Calculated properties

r2SCAN+rVV10 with HSE06 band edges run on ThOS(001) on top of Si(100) finished: barrier height for holes going from ThOS to Si = -1.44 eV, barrier height for electrons going from Si to ThOS = -0.711 eV
r2SCAN+rVV10 with HSE06 band edges run on AlN(10-10) on top of SnO2(100) finished: barrier height for holes going from AlN to SnO2 = 0.514 eV, barrier height for electrons going from SnO2 to AlN = 3.30 eV
r2SCAN+rVV10 with HSE06 band edges run on cubic GeTe(111) on top of Bi2Te2Se(0001) finished: barrier height for holes going from GeTe to Bi2Te2Se = 1.04 eV, barrier height for electrons going from Bi2Te2Se to GeTe = 1.03 eV
r2SCAN+rVV10 with HSE06 band edges run on ScNbO4(110) on top of Mg3P2O8(011) finished: barrier height for holes going from ScNbO4 to Mg3P2O8 = -0.433 eV, barrier height for electrons going from Mg3P2O8 to ScNbO4 = -2.54 eV
r2SCAN+rVV10 with HSE06 band edges run on K3Sb(10-10) on top of Cu2O(111), coincidence cell 2 finished: barrier height for holes going from K3Sb to Cu2O = -0.248 eV, barrier height for electrons going from Cu2O to K3Sb = -1.33 eV
r2SCAN+rVV10 with HSE06 band edges run on Im-3 IrP3(110) on I-42d CuGaSe2(110) finished: barrier height for holes going from IrP3 to CuGaSe2 = 1.21 eV, barrier height for electrons going from CuGaSe2 to IrP3 = 0.538 eV
r2SCAN+rVV10 with HSE06 band edges run on CaCd2Sb2(0001) on top of GeSb2Te4(0001) finished: barrier height for holes going from CaCd2Sb2 to GeSb2Te4 = 0.510 eV, barrier height for electrons going from GeSb2Te4 to CaCd2Sb2 = 0.862 eV
r2SCAN+rVV10 with HSE06 band edges run on CuInS2(110) on top of SnO(001) finished: barrier height for holes going from CuInS2 to SnO = -0.440 eV, barrier height for electrons going from SnO to CuInS2 = 0.506 eV
r2SCAN+rVV10 with HSE06 band edges run on GeSe(100) on top of trigonal SiO2(01-11) finished: barrier height for holes going from GeSe to SiO2 = 3.84 eV, barrier height for electrons going from SiO2 to GeSe = -2.70 eV
r2SCAN+rVV10 with HSE06 band edges run on PtF4(100) on top of rhombohedral Al2O3(0001) finished: barrier height for holes going from PtF4 to Al2O3 = -1.03 eV, barrier height for electrons going from Al2O3 to PtF4 = -5.92 eV
r2SCAN+rVV10 with HSE06 band edges run on BaZrO3(100) on top of YSF(10-10) finished: barrier height for holes going from BaZrO3 to YSF = -0.543 eV, barrier height for electrons going from YSF to BaZrO3 = 0.603 eV
r2SCAN+rVV10 with HSE06 band edges run on Pnma BiF3(101) on R-3m Sb2Te2Se(0001), fit 2 finished: barrier height for holes going from BiF3 to Sb2Te2Se = -4.17 eV, barrier height for electrons going from Sb2Te2Se to BiF3 = 1.39 eV
r2SCAN+rVV10 with HSE06 band edges run on P21/m V2O5(001) on R-3m Ca2PI(0001) finished: barrier height for holes going from V2O5 to Ca2PI = -1.86 eV, barrier height for electrons going from Ca2PI to V2O5 = -1.35 eV
r2SCAN+rVV10 with HSE06 band edges run on Ba2HfS4(110) on top of CuGaSe2(101) finished: barrier height for holes going from Ba2HfS4 to CuGaSe2 = -0.930 eV, barrier height for electrons going from CuGaSe2 to Ba2HfS4 = -0.671 eV
r2SCAN+rVV10 with HSE06 band edges run on SrO2(001) on top of Si(100) finished: barrier height for holes going from SrO2 to Si = -1.56 eV, barrier height for electrons going from Si to SrO2 = 2.03 eV
r2SCAN+rVV10 with HSE06 band edges run on Na2PtO2(001) on top of Si(100), coincidence cell 3 finished: barrier height for holes going from Na2PtO2 to Si = -0.980 eV, barrier height for electrons going from Si to Na2PtO2 = 1.09 eV
r2SCAN+rVV10 with HSE06 band edges run on C2/m As2Te3(001) on Fd-3m Si(100), fit 2 finished: barrier height for holes going from As2Te3 to Si = 0.394 eV, barrier height for electrons going from Si to As2Te3 = -0.0565 eV
r2SCAN+rVV10 with HSE06 band edges run on SnSe2(0001) on top of Ge(100), coincidence cell 2 finished: barrier height for holes going from SnSe2 to Ge = -0.980 eV, barrier height for electrons going from Ge to SnSe2 = -0.383 eV
r2SCAN+rVV10 with HSE06 band edges run on Fm-3m KCl(100) on Pa-3 ZnSe2(100) finished: barrier height for holes going from KCl to ZnSe2 = -2.35 eV, barrier height for electrons going from ZnSe2 to KCl = 2.59 eV
r2SCAN+rVV10 with HSE06 band edges run on SnO2(110) on top of BeS(110) finished: barrier height for holes going from SnO2 to BeS = -1.82 eV, barrier height for electrons going from BeS to SnO2 = -3.05 eV
r2SCAN+rVV10 with HSE06 band edges run on InP(110) on top of Ba2ZrS4(001) finished: barrier height for holes going from InP to Ba2ZrS4 = 0.807 eV, barrier height for electrons going from Ba2ZrS4 to InP = 0.827 eV
r2SCAN+rVV10 with HSE06 band edges run on CuAlS2(110) on top of BaF2(111), coincidence cell 2 finished: barrier height for holes going from CuAlS2 to BaF2 = 4.58 eV, barrier height for electrons going from BaF2 to CuAlS2 = -1.12 eV
r2SCAN+rVV10 with HSE06 band edges run on InGaP2(112) [zincblende (110)] on top of LaSeF(10-12) finished: barrier height for holes going from InGaP2 to LaSeF = 0.937 eV, barrier height for electrons going from LaSeF to InGaP2 = 0.270 eV
r2SCAN+rVV10 with HSE06 band edges run on KI(110) on top of WSe2(0001), coincidence cell 2 finished: barrier height for holes going from KI to WSe2 = -0.900 eV, barrier height for electrons going from WSe2 to KI = 2.40 eV
r2SCAN+rVV10 with HSE06 band edges run on Pb3O4(100) on top of ZnTe(110) finished: barrier height for holes going from Pb3O4 to ZnTe = -0.858 eV, barrier height for electrons going from ZnTe to Pb3O4 = -1.15 eV
r2SCAN+rVV10 with HSE06 band edges run on Fm-3m MgO(100) on F-43m TbNiSb(110), fit 3 (remark: 4f levels left out) finished: barrier height for holes going from MgO to TbNiSb = -3.60 eV, barrier height for electrons going from TbNiSb to MgO = 2.65 eV
r2SCAN+rVV10 with HSE06 band edges run on CoAsS(100) on top of SrWO4(001), coincidence cell 2 finished: barrier height for holes going from CoAsS to SrWO4 = 3.10 eV, barrier height for electrons going from SrWO4 to CoAsS = -1.06 eV
r2SCAN+rVV10 with HSE06 band edges run on NaCl(100) on top of BaTe(100) finished: barrier height for holes going from NaCl to BaTe = -3.43 eV, barrier height for electrons going from BaTe to NaCl = 1.21 eV
r2SCAN+rVV10 with HSE06 band edges run on P63/mmc MoSe2(0001) on R-3m Ba3As2O8(0001) finished: barrier height for holes going from MoSe2 to Ba3As2O8 = 0.701 eV, barrier height for electrons going from Ba3As2O8 to MoSe2 = -4.17 eV
r2SCAN+rVV10 with HSE06 band edges run on CaTe(100) on top of Y2Ti2O7(100) finished: barrier height for holes going from CaTe to Y2Ti2O7 = 1.92 eV, barrier height for electrons going from Y2Ti2O7 to CaTe = -0.561 eV
r2SCAN+rVV10 with HSE06 band edges run on GaF3(10-14) on top of trigonal SiO2(01-11), coincidence cell 2 finished: barrier height for holes going from GaF3 to SiO2 = -2.81 eV, barrier height for electrons going from SiO2 to GaF3 = -2.91 eV
r2SCAN+rVV10 with HSE06 band edges run on Cu2ZnGeSe4(001) on top of MgSe(100) finished: barrier height for holes going from Cu2ZnGeSe4 to MgSe = 0.788 eV, barrier height for electrons going from MgSe to Cu2ZnGeSe4 = -0.953 eV